Calculated properties

When rhombohedral In₅Ga₂As₂Sb₅ (R3m) is calculated with vdW-DF2, the density of states N(E) averaged over approximately EF ± 0.4 eV is 0.080 states/eV per atom.